{"formula": "TiTa5Ru6", "sg": "Immm", "xc": "r2SCAN", "absorption of a small sphere in water (400 to 700 nm) [μm²/μm³]": 8.0, "absorption of a small sphere in water (700 to 1350 nm) [μm²/μm³]": 3.9}